DFT results

Compound	Space group	Method	Net moment [μB/atom]
manganese indium chloride Mn3In4Cl10	I4/mmm	r²SCAN+U+rVV10	0.00
C14H6Ag2N2O10U	P-1	r²SCAN+rVV10	0.00